Simulation summary

InGa5TeSe2S3 (Cm) | MACE-MPA-0 (machine-learned potential) (remark: doubtful: it includes the strain energy of another functional's geometry) | mixing enthalpy with respect to Cm InGa5TeSe5 and Cm InGa5TeS5 8.202 meV per atom
InGa5TeSeS4 (Cm) | PBEsol+D3(BJ) (remark: doubtful: it includes the strain energy of another functional's geometry) | mixing enthalpy with respect to Cm InGa5TeSe5 and Cm InGa5TeS5 -2.328 meV per atom